DFT results

zinc impurity at the (10-12)[1-210] symmetric tilt boundary in hexagonal close-packed ruthenium, Ru-site substitution at the loosest site, GB area per solute 0.69 nm² by DFT-r2SCAN (remark: this method missed its lab check) → impurity segregation energy with respect to the substitutional position in bulk Ru (negative = attractive) -0.23 eV